Simulation summary

Calculations on interfacial B in the Ir(111)/N-TaN(0001) coincidence interface (N-terminated TaN, WC structure type) (area per solute 1.02 nm², supercell with 16:13 surface cells, rotation angle 13.9°, in-plane strains in TaN of 2.7% and 2.7%) with r²SCAN (remark: not checked against measurements; an idealized interface, with no sites tried inside the TaN; the fracture surfaces are metastable) yield a bulk-to-free-surface segregation energy of an interstitial solute, bulk Ir to TaN fracture surface (negative ⇒ segregation favoured) of -2.16 eV.